First-principles data

When MgCp2 adsorbed on W(110), with half a layer of O in threefold hollows (2×1) (coverage 0.88 per nm², intact) is calculated with rev-vdW-DF2 (remark: partly dissociated, with a bond stretched by over 18%), the minimum C-W distance between adsorbate C and surface W is 2.39 angstrom.